Simulation summary

* 3C-SiC (F-43m) with Tl on 1.56% of the Si sites (7.6×10²⁰ cm⁻³), periodic array of neutral dopants, at the undoped r2SCAN lattice, no spin-orbit coupling: TASK on r2SCAN geometries (remark: not checked against measurements; its carriers are neither clearly free nor bound; the valence band edge is ill-defined) calculated mean height above the valence band edge of the majority-spin impurity band in the forbidden gap 0.09 eV, calculated lower edge of the majority-spin in-gap impurity band relative to the VBM -0.05 eV, calculated height of the majority-spin in-gap dopant band top above the VB edge 0.20 eV, electron occupancy of the in-gap impurity band in the majority-spin channel 99 %, Tl-projected weight of the in-gap impurity band (majority spin) 11 %, proportion of the impurity-induced majority-spin gap states on the thallium atom's nearest neighbours 27 %